RPBE on rescaled r2SCAN geometries predicts that C_{i} in Ta in P42/mnm (most stable site, C next to 7 Ta, C taken from CH4 with release of H2) (remark: the same calculation in r2SCAN missed its lab check on heats of solution) has a solution energy (without zero-point energy) of 0.72 eV and a solution energy (with zero-point energy from r2SCAN) of 0.17 eV.
r2SCAN meta-GGA gives the Si_{Ga}–Va_{Ga} center in alpha-GaN (charge 0, C1 symmetry, local vibrational mode: the 4th highest of 7) (remark: the ground state's spin is unsure; may lie within the host's longitudinal optical band) a share of the mode's kinetic energy (on an N 1.80 Å from the defect's Si, the higher in share of 2 such) of 0.23, a share of the mode's kinetic energy (on the defect's Si) of 0.17, a share of the mode's kinetic energy (on an N 1.80 Å from the defect's Si, the lower in share of 2 such) of 0.16, a share of the mode's kinetic energy (on a nearby N, the higher in share of 2 such) of 0.03 and a share of the mode's kinetic energy (on a nearby N, the lower in share of 2 such) of 0.03.
HSE06 hybrid DFT gives Ru_{i} in Si2ON2 in Cmc21 (with the pure elements as reservoirs) (remark: a lower state may be missing; a hybrid suits this metal reservoir poorly; not checked against measurements) a formation energy with Fermi level at valence band top (charge +2) of 0.08 eV.
PBEsol on HSE06 geometries predicts that Re_{Ga} in monoclinic Ga2O3 (charge +1, spin 3/2, on the Ga site with 6 O at a mean 2.00 Å, about Cs symmetry, nucleus: O with 2 Ga at 1.85 Å and 1 Re at 2.00 Å, 2.0 Å from the atom with the most spin) has an isotropic ¹⁷O hyperfine coupling a of 0.09 MHz, an axial ¹⁷O hyperfine coupling b (A∥ = a + 2b) of -3.49 MHz, a quadrupole coupling eQVzz/h of ¹⁷O of 6.00 MHz and a net spin on the atom (in its Voronoi cell) of 0.135 electrons.
PBEsol on r2SCAN geometries predicts that Co interstitial in a-GeO2 (charge +2, Fermi level at mid-gap, mean over cells' lowest sites) (remark: not checked against measurements; a learned potential made the glass) has a solution energy (against bulk Co) of 1.28 eV and a solution energy (against a free Co atom) of -4.54 eV.
r2SCAN+rVV10 gives the reaction B-N + HBr → B-Br + H-N of one molecule with one B-N bond in amorphous BN with sp² bonding (at one 1.45 Å bond picked for a low transition state, with the attacked B bonded to 3 N, and the leaving N to 3 B at angles of 112° and 115° to the bond) (remark: this method missed its lab check on reaction energies; the glass is a bond-switching model; the molecule splits at another bond first; the attacked bond doesn't fully break) a reaction energy (from the free gas and the empty glass, negative if favourable) of -0.96 eV.
binary-encounter-Bethe (BEB) theory on G0W0 levels//ωB97X-D3(BJ) predicts that gaseous GeH2(PMe3) (name: dihydrido(trimethylphosphine)germanium) (remark: this method missed its lab check) has a peak total electron-impact ionization cross section of 18.8 Å².
DD-PBE0 on HSE06 geometries predicts that the La_{Hf}–Si_{Hf} center in monoclinic HfO2 in P21/c (charge 0, spin 1/2, about C1 symmetry, nucleus: Hf with 7 O at 2.01 to 2.27 Å, 2.14 Å from the atom with the most spin) (remark: a lower, rearranged state exists; the isotropic part lacks core polarization) has an isotropic ¹⁷⁷Hf hyperfine coupling a of -19.8 MHz and an axial ¹⁷⁷Hf hyperfine coupling b (A∥ = a + 2b) of 0.77 MHz.
r2SCAN ΔSCF gives the O_{C}–Ti_{Si} center in 4H-SiC (4H polytype, charge +2, on the C site with 4 Si at 1.88 to 1.90 Å and the Si site with 4 C at 1.88 to 1.89 Å, atom: C with 3 Si at 1.87 to 1.88 Å and 1 Ti at 1.97 Å, 2.0 Å from the defect) (remark: such values missed their lab check) a core-level C 1s binding-energy shift (relative to the same site in the perfect crystal) of 0.45 eV, a core-level C 1s binding-energy shift (relative to the mean over C's sites in the perfect crystal) of 0.42 eV, an initial-state part of the C 1s shift (relative to the same site in the perfect crystal) of 0.64 eV and a final-state (screening) part of the C 1s shift (relative to the same site in the perfect crystal) of -0.19 eV.
DFT (PBEsol) gives the band of the symmetric C-H stretch of CH3 bonded to N (one mode per cell) at the reacting site after the step SiMe3(NMe2) → SiMe3* + NMe2* on bare monoclinic ZrO2 (-111) slab (1.3 nm² cell) (remark: the product may have lower forms) a mean length of the stretching bonds of 1.110 Å.
LAK on r2SCAN geometries predicts that an O atom (bonded to 2 In and 1 Zn at 1.93 to 2.16 Å) in amorphous InZnO_x (In/Zn = 5/1) (defect-free, quenched sample 5) (remark: such values missed their lab check; a learned potential made the glass) has a quadrupole coupling C_Q of ¹⁷O of -3.76 MHz.
r2SCAN meta-GGA gives As_In at the In core of the 90° Shockley partial dislocation in InP in F-43m (Burgers vector 1/6⟨112⟩, line along ⟨110⟩, glide plane (111), core structure: glide set, with the double-period reconstruction, one defect per 16.7 Å of line) (remark: not checked against measurements; includes the potential of a charged line, which depends on the cell) a transition level above the bulk valence band (+2/+1, at the core) of 0.88 eV and a transition level above the bulk valence band (+1/0, at the core) of 1.00 eV.
PBE0-D3(BJ)/SMD//B3LYP-D4 with no outer waters predicts that the aqueous conversion of [Hf(HPO4)2(OH)(H2O)2]⁻ (pentagonal bipyramidal, singlet, ligand bound by 4 phosphoryl O, protonated at phosphoryl O ×2) to [Hf(HPO4)(H2PO4)(OH)2(H2O)2]⁻ (pentagonal bipyramidal, singlet, ligand bound by 3 phosphoryl O, protonated at phosphoryl O ×3) (balanced by liquid water; ligand, in any protonation state: phosphate) (remark: not checked against measurements) has a standard Gibbs energy change at 25 °C of 9.8 kJ/mol.
r2SCAN meta-GGA predicts that manganese on the aluminum sublattice at the (113)[1-10] symmetric tilt CSL boundary (Σ = 11) in the L1_2 phase of Al3Sc (substituting for Al 2.5 Å from the boundary plane, one solute atom per 1.11 nm²) (remark: not checked against measurements) has a segregation energy from a substitutional site in bulk Al3Sc (negative if bound) of 0.11 eV.
r2SCAN+rVV10 gives the etch step (*N)SiF3 + H2O(g) → *NH + SiF3(OH)(g) (H2O breaking the last Si-N back bond; once the site has reacted with 2 HF) on amorphous Si3N4 with NH2 and NH surface densities of 4.3 and 4.3 nm⁻² (at the Si that starts bonded to F at 1.57, F at 1.58, F at 1.59 and N at 1.68 Å, whose 1.68 Å bond breaks, 1.16 nm² cell) (remark: one patch of a glass that a learned potential made; one site of one small amorphous model; the reference surface relaxed to a lower form; the surface is metastable, as it has a lower form) a zero-point correction to the adsorption energy before reaction of 0.09 eV.
r2SCAN+rVV10 predicts that the band of the Zn-O stretch of O bonded to Hf and three Zn (mixed with the motion of the slab's own bonds; one mode per cell) at the reacting site after the step HfCl4 → HfCl3* + Cl* on clean wurtzite ZnO(10-10) (1.3 nm² cell) (remark: not checked against measurements; the product may have lower forms; less sure, as it couples to atoms that were held) has an infrared intensity (per cell, field normal to the surface) of 0.2 km/mol.